{"formula": "DyTiGe", "case": "film with its surfaces parallel to the (001) planes, roughly 8 Å in thickness, outermost Dy sites occupied by Sc", "xc": "HSE06", "near-Fermi-level density of states (DOS, window half-width ≈ 0.2 eV) [states/eV per atom]": 0.237, "spin polarization around the Fermi energy [%]": 60.68, "largest atomic spin magnetic moment [μB]": 0.784}
{"formula": "Bi2AsTe", "sg": "#166", "xc": "r²SCAN", "remark": "doubtful", "near-Fermi-level density of states (DOS, window half-width ≈ 0.2 eV) [states/eV per atom]": 0.611, "average Fermi velocity [10⁵ m/s]": 9.277}